First-principles data

Calculations on the reaction TiHI3* + H* → TiI3* + H2* on Al-terminated γ-TiAl(110) with harmonic transition-state theory on optB88-vdW//rev-vdW-DF2 (remark: the same calculation in rev-vdW-DF2 missed its lab check on barriers; the saddle is only one stage's, and another may be higher; a lower path, on which other bonds change too, may exist; DFT didn't follow the whole path) yield a log10 of the forward rate constant in s⁻¹ (200 °C, per site at unit coverages) of -1.4, a log10 of the forward rate constant in s⁻¹ (300 °C, per site at unit coverages) of 1.2, a log10 of the forward rate constant in s⁻¹ (400 °C, per site at unit coverages) of 3.0 and a log10 of the backward rate constant in s⁻¹ (300 °C, per site at unit coverages) of 6.0.